When a shorted capacitor of wurtzite AlN (0001) between Al(111) electrodes (12 cation planes thick, fcc Al strained to fit the film, abrupt single-domain model, planes counted from the interface that the polarization points away from) is calculated with r2SCAN+rVV10 (remark: not checked against measurements; an electrode reconstructed), the density of states at the Fermi level in cation plane 1 is 0.0036 per eV per cation, the density of states at the Fermi level in cation plane 2 is 0.00035 per eV per cation, the density of states at the Fermi level in cation plane 3 is 3.3e-05 per eV per cation, the density of states at the Fermi level in cation plane 4 is 3.4e-06 per eV per cation, the density of states at the Fermi level in cation plane 5 is 3.5e-07 per eV per cation and the density of states at the Fermi level in cation plane 6 is 7.7e-08 per eV per cation. When a polar o-phase (Pca21) Hf₀.₅Zr₀.₅O₂ (111) layer between two grounded Pt (111) contacts (6 cation planes thick, ordered alloy, fcc Pt strained to fit the film, abrupt single-domain model, polarization counted from cubic fluorite, polarized from bottom to top, with one O vacancy just above cation plane 5 from the bottom (by its place in the cubic fluorite), on a site that is fourfold in the bulk, one per 45 Å², neutral cell, planes counted from the interface that the polarization points away from) is calculated with r2SCAN+rVV10 (remark: not checked against measurements; an electrode reconstructed), the density of states at the Fermi level in cation plane 1 is 0.033 per eV per cation, the density of states at the Fermi level in cation plane 2 is 0.0021 per eV per cation, the density of states at the Fermi level in cation plane 3 is 0.00014 per eV per cation, the density of states at the Fermi level in cation plane 4 is 0.00039 per eV per cation, the density of states at the Fermi level in cation plane 5 is 0.0052 per eV per cation and the density of states at the Fermi level in cation plane 6 is 0.065 per eV per cation. We ran r2SCAN+rVV10 on an MFM capacitor of tetragonal (P4mm) BaTiO₃ (001) with its VN(001) top and bottom electrodes shorted (16 cation planes thick, ending in TiO2 below and BaO above, rock-salt VN strained to fit the film, abrupt single-domain model, polarized away from the top interface, planes counted from the interface that the polarization points away from) (remark: not checked against measurements) and found that its density of states at the Fermi level in cation plane 1 is 0.036 per eV per cation, its density of states at the Fermi level in cation plane 2 is 0.44 per eV per cation, its density of states at the Fermi level in cation plane 3 is 0.0060 per eV per cation, its density of states at the Fermi level in cation plane 4 is 0.53 per eV per cation, its density of states at the Fermi level in cation plane 5 is 0.0053 per eV per cation and its density of states at the Fermi level in cation plane 6 is 0.33 per eV per cation. When a shorted capacitor of wurtzite Ga0.67Sc0.33N (0001) between Au(111) electrodes (8 cation planes thick, ordered alloy with zigzag chains of the rarer cation, fcc Au strained to fit the film, abrupt single-domain model, planes counted from the interface that the polarization points away from) is calculated with r2SCAN+rVV10 (remark: not checked against measurements), the density of states at the Fermi level in cation plane 1 is 0.014 per eV per cation, the density of states at the Fermi level in cation plane 2 is 0.0033 per eV per cation, the density of states at the Fermi level in cation plane 3 is 0.00037 per eV per cation, the density of states at the Fermi level in cation plane 4 is 5.7e-05 per eV per cation, the density of states at the Fermi level in cation plane 5 is 9.2e-05 per eV per cation and the density of states at the Fermi level in cation plane 6 is 0.00054 per eV per cation. We ran r2SCAN+rVV10 on the short-circuited Mo(110)/Pca2_1-Hf₀.₅Zr₀.₅O₂(001)/Mo(110) heterostructure (8 cation planes thick, ordered alloy, bcc Mo strained to fit the film, abrupt single-domain model, polarization counted from cubic fluorite, polarized from bottom to top, one added O atom between cation planes 7 and 8 from the bottom, one per 79 Å², neutral cell, planes counted from the interface the polarization points away from) (remark: not checked against measurements; the defect may be spread over several sites) and found that its density of states at the Fermi level in cation plane 1 is 0.093 per eV per cation, its density of states at the Fermi level in cation plane 2 is 0.0049 per eV per cation, its density of states at the Fermi level in cation plane 3 is 0.00027 per eV per cation, its density of states at the Fermi level in cation plane 4 is 2.3e-05 per eV per cation, its density of states at the Fermi level in cation plane 5 is 5e-05 per eV per cation and its density of states at the Fermi level in cation plane 6 is 0.00067 per eV per cation. When the short-circuited TiN(111)/wz-Al₀.₆₇Sc₀.₃₃N(0001)/TiN(111) heterostructure with each electrode terminated by its Ti plane (8 cation planes thick, ordered alloy with zigzag chains of the rarer cation, rock-salt TiN strained to fit the film, abrupt single-domain model, with Pt in place of the metal of the electrode's first plane at its top interface, polarized away from the top interface, planes counted from the interface that the polarization points away from) is calculated with r2SCAN+rVV10 (remark: not checked against measurements; the electrode is strained by up to 5.6%; an electrode reconstructed), the density of states at the Fermi level in cation plane 1 is 0.0093 per eV per cation, the density of states at the Fermi level in cation plane 2 is 0.0012 per eV per cation, the density of states at the Fermi level in cation plane 3 is 0.00015 per eV per cation, the density of states at the Fermi level in cation plane 4 is 8.2e-05 per eV per cation, the density of states at the Fermi level in cation plane 5 is 0.00044 per eV per cation and the density of states at the Fermi level in cation plane 6 is 0.0016 per eV per cation. When the short-circuited Rh(110)/Pca2_1-Hf₀.₅Zr₀.₅O₂(001)/Rh(110) heterostructure (8 cation planes thick, ordered alloy, fcc Rh strained to fit the film, abrupt single-domain model, polarization counted from cubic fluorite, polarized from bottom to top, with one O moved from the film's outermost layer into the electrode at the bottom interface, one per 79 Å², neutral cell, planes counted from the interface that the polarization points away from) is calculated with r2SCAN+rVV10 (remark: not checked against measurements; an electrode reconstructed; the defect may be spread over several sites), the density of states at the Fermi level in cation plane 1 is 0.056 per eV per cation, the density of states at the Fermi level in cation plane 2 is 0.0040 per eV per cation and the density of states at the Fermi level in cation plane 3 is 0.00021 per eV per cation. When the short-circuited Ru(0001)/Pca2_1-Hf₀.₅Zr₀.₅O₂(111)/Ru(0001) heterostructure (6 cation planes thick, ordered alloy, hcp Ru strained to fit the film, abrupt single-domain model, polarization counted from cubic fluorite, with Mg in place of all the outermost cations and 1 O removed for each outermost cation at its top interface, polarized toward the top interface, planes counted from the interface that the polarization points away from) is calculated with r2SCAN+rVV10 (remark: not checked against measurements), the density of states at the Fermi level in cation plane 1 is 0.087 per eV per cation, the density of states at the Fermi level in cation plane 2 is 0.0051 per eV per cation, the density of states at the Fermi level in cation plane 3 is 0.00026 per eV per cation, the density of states at the Fermi level in cation plane 4 is 0.00034 per eV per cation, the density of states at the Fermi level in cation plane 5 is 0.011 per eV per cation and the density of states at the Fermi level in cation plane 6 is 0.019 per eV per cation.